Calculated properties

Calculations on interstitial O near the interface of amorphous HfO2 on amorphous InGa3Zn2O8 (0.3 Å into the amorphous InGa3Zn2O8 from interface 1, bonded to 1 O + 2 Zn at charge +1, bonded to 2 Hf + 2 Zn at charge -2) with HSE (remark: one site in one model; not converged with the cell's size; this method missed its lab check) yield a defect level (+1/0) above EV of a-InGa3Zn2O8 of 1.77 eV, an Ec − E(+1/0), amorphous InGa3Zn2O8 of 1.09 eV, a defect level (+1/0) above EV of a-HfO2 of 1.22 eV and an Ec − E(+1/0), amorphous HfO2 of 4.34 eV.